formula	space group	case	method	remark	result
trigonal Cd3Zn3S2Se4	P3m1	[1-100] axis strained uniaxially by +1.6%	r2SCAN	-	strain energy per atom 1.123 meV per atom; uniaxial stress (+ tensile, − compressive) 0.920 GPa
TaNbCuAl3	R3m	+1% uniaxial strain along [1-100]	PBEsol	-	strain energy per atom 1.315 meV per atom; uniaxial stress (+ tensile, − compressive) 2.854 GPa
rhombohedral Ga5Al2P3Sb4	R3m	+1.5% equibiaxial strain in (0001)	HSE12s+SOC	-	strain energy per atom 5.043 meV per atom; ⟨σ∥⟩ (tension positive) 2.095 GPa
tetragonal ordered Ga0.25Al0.75P0.5Sb0.5	P-4m2	[001] axis strained uniaxially by -1%	rev-vdW-DF2	-	strain energy per atom 0.481 meV per atom; uniaxial stress (+ tensile, − compressive) -0.608 GPa
BeTe	F-43m	+2.25% shear strain between [110] and [001]	GFN1-xTB (tight binding)	-	strain energy per atom 2.522 meV per atom; shearing stress 1.678 GPa
hexagonal LaInO3 (lanthanum indate)	P6_3/mmc	[11-20] axis strained uniaxially by -3%	PBEsol	-	strain energy per atom 6.060 meV per atom; uniaxial stress (+ tensile, − compressive) -4.165 GPa
rhombohedral ordered In0.75Ga0.25Se0.75S0.25	R3m	+1.5% shear deformation between [1-100] and [0001]	rev-vdW-DF2	-	strain energy per atom 0.157 meV per atom; shearing stress 0.125 GPa
Cu2AlBSe4	I-4	+3% uniaxial strain along [001], other dimensions held	PET-MAD-S 1.6 (machine-learned potential)	-	strain energy per atom 5.582 meV per atom; uniaxial stress (+ tensile, − compressive) 3.063 GPa
monoclinic ordered In0.8Al0.2Sb0.6P0.4	Cm	+1% equibiaxial strain in (001)	PBEsol	-	strain energy per atom 1.417 meV per atom; ⟨σ∥⟩ (tension positive) 0.762 GPa
zincblende cadmium telluride	F-43m	+3% shear deformation between [001] and [110]	optB88-vdW	-	strain energy per atom 1.712 meV per atom; shearing stress 0.499 GPa
trigonal SnSiC	P-3m1	[1-100] axis strained uniaxially by -1.5%	SevenNet-0 (machine-learned potential)	-	strain energy per atom 0.724 meV per atom; uniaxial stress (+ tensile, − compressive) -0.773 GPa
Ca2YS3	P-3m1	-3% uniaxial strain along [0001]	PET-OMat-S (machine-learned potential)	-	strain energy per atom 5.774 meV per atom; uniaxial stress (+ tensile, − compressive) -2.698 GPa
cubic gallium antimonide	-	+3% equibiaxial strain in (110)	r2SCAN	-	strain energy per atom 18.11 meV per atom; ⟨σ∥⟩ (tension positive) 3.180 GPa
trirutile zinc tantalate	-	uniaxial [001] strain of +3%, laterally clamped	r2SCAN	-	strain energy per atom 12.09 meV per atom; uniaxial stress (+ tensile, − compressive) 10.91 GPa
LaHfNbO6	P-31c	+1% biaxial strain in the (0001) plane	SevenNet-l3i5+D3(BJ) (machine-learned potential)	-	strain energy per atom 2.387 meV per atom; ⟨σ∥⟩ (tension positive) 2.672 GPa
monoclinic LiCdInSe3	Cm	-1.2% equibiaxial strain in (001)	PBEsol	-	strain energy per atom 1.250 meV per atom; ⟨σ∥⟩ (tension positive) -0.632 GPa
orthorhombic ordered In0.25Al0.75Sb	Pmm2	[100] axis strained uniaxially by +1.6%	LDA	-	strain energy per atom 1.716 meV per atom; uniaxial stress (+ tensile, − compressive) 1.153 GPa
B3 zinc oxide	-	[001] axis strained uniaxially by +1.5%	PET-OMat-S (machine-learned potential)	-	strain energy per atom 0.610 meV per atom; uniaxial stress (+ tensile, − compressive) 1.024 GPa
rhombohedral Ga5AlP2As4	R3	[1-100] axis strained uniaxially by +1.2%	GFN1-xTB (tight binding)	-	strain energy per atom 0.869 meV per atom; uniaxial stress (+ tensile, − compressive) 0.999 GPa
tetragonal Zr2Si (dizirconium silicide)	I4/mcm	+1.6% equibiaxial strain in (001)	PET-OMat-S (machine-learned potential)	-	strain energy per atom 7.368 meV per atom; ⟨σ∥⟩ (tension positive) 3.930 GPa
orthorhombic calcium metagermanate perovskite	-	-0.75% equibiaxial strain in (100)	PET-MAD-S 1.6 (machine-learned potential)	-	strain energy per atom 1.537 meV per atom; ⟨σ∥⟩ (tension positive) -3.172 GPa
CsYHgF6	P312	+1% uniaxial strain along [0001]	r2SCAN	-	strain energy per atom 0.092 meV per atom; uniaxial stress (+ tensile, − compressive) 0.130 GPa
monoclinic Ag3CuIn2	Pm	+2.25% shear deformation between [001] and [010]	PET-OMat-S (machine-learned potential)	-	strain energy per atom 0.594 meV per atom; shearing stress 0.422 GPa
rhombohedral BaBiO3	R-3	-0.8% uniaxial strain along [0001]	PET-OMat-S (machine-learned potential)	-	strain energy per atom 0.399 meV per atom; uniaxial stress (+ tensile, − compressive) -0.893 GPa
orthorhombic TiO2 (titanium dioxide)	Pna2_1	[010] axis strained uniaxially by +1%	GFN1-xTB (tight binding)	-	strain energy per atom 0.220 meV per atom; uniaxial stress (+ tensile, − compressive) 0.339 GPa
GaAl2BN4	I-4	-3% biaxial strain in the (001) plane	r2SCAN	-	strain energy per atom 21.28 meV per atom; ⟨σ∥⟩ (tension positive) -12.40 GPa
trigonal Al2NP	P3m1	-0.8% equibiaxial strain in (11-20)	r2SCAN	-	strain energy per atom 1.620 meV per atom; ⟨σ∥⟩ (tension positive) -2.122 GPa
Be2SnSiP4	I-4	+1% biaxial strain in the (001) plane	MACE-MPA-0 (machine-learned potential)	-	strain energy per atom 1.340 meV per atom; ⟨σ∥⟩ (tension positive) 1.157 GPa
monoclinic ordered Cu2HgSi0.5Ge0.5S4	Pm	[100] axis strained uniaxially by +1%	PBEsol	-	strain energy per atom 0.729 meV per atom; uniaxial stress (+ tensile, − compressive) 1.224 GPa
orthorhombic ordered Ga0.75Al0.25As0.5Sb0.5	Pmm2	+0.8% equibiaxial strain in (100)	rev-vdW-DF2	doubtful: the cell isn't fully relaxed	strain energy per atom 0.988 meV per atom; ⟨σ∥⟩ (tension positive) 0.719 GPa
Al3NP2	P3m1	-1% biaxial strain in the (0001) plane	r2SCAN	-	strain energy per atom 2.439 meV per atom; ⟨σ∥⟩ (tension positive) -2.264 GPa
tetragonal ordered SrMgSi0.5Ge0.5	P4mm	[110] axis strained uniaxially by -1.5%	HSE06	-	strain energy per atom 1.539 meV per atom; uniaxial stress (+ tensile, − compressive) -1.285 GPa